1. W₂Cr (space group I4/mmm), (1 0 1) facet, 11.6 Å slab: DFT-PBEsol surface energy γ 4.02 J/m²